Calculated properties

Q: What does DD-PBE0 on HSE06 geometries give for Sc on Al's site next to a vacancy of N in wurtzite AlN (P63mc) (charge -2, spin 1/2, about C1 symmetry, nucleus: Al with 3 N at 1.95 to 1.97 Å, 2.81 Å from the atom with the most spin) (remark: the isotropic part lacks core polarization)?
A: The isotropic ²⁷Al hyperfine coupling a is 164 MHz and the axial ²⁷Al hyperfine coupling b (A∥ = a + 2b) is 12.5 MHz.

Task: estimate the HSE06 on r2SCAN geometries result for a Zn atom (bonded to 4 O; to 5 O without the defect; 2.48 Å from the defect) at interstitial H (charge +1; as a hydroxyl; nearest metals Zn at 2.5 Å, Ga at 2.5 Å, Zn at 2.5 Å, Zn at 2.6 Å and Ga at 2.8 Å) in a-GaZnO (Ga:Zn = 1:1) (remark: such values missed their lab check; a learned potential made the glass; includes a lasting rearrangement of the glass).
Answer: quadrupole coupling C_Q of ⁶⁷Zn -18.7 MHz